Computed values

| crystal | symmetry | theory | volume [Å³ per atom] |
|---|---|---|---|
| CSe2 | Cmce | HSE06+D3 | 28 |
| NaN3 | R-3m | r²SCAN | 14 |
| ScGa3S6 | P-31c | r²SCAN | 29 |
| Sn3Te2Se | Pnma | r2SCAN+rVV10 | 31 |
| InWN2 | P63/mmc | GGA-PBEsol | 12 |
| ZnCoS2 | Pmc2_1 | r2SCAN+rVV10 | 19 |
| lead fluosilicate | C2/c | r2SCAN+rVV10 | 12 |
| BaCuO2 | Cmcm | r2SCAN+U | 16 |